HfZrO4 (HZO) in Pc, (La_Hf–W_Hf) defect complex, ordered alloy, lowest-energy configuration for each charge state
functional: HSE06
remark: the supercell may bias an open shell's anisotropy; it may have changed its form; not checked against measurements
transition level above the valence band top at a hydrostatic volume change of +1.5% (+1/0): 3.281 eV
transition level above the valence band top at +2% biaxial strain in the (001) plane (+1/0): 3.455 eV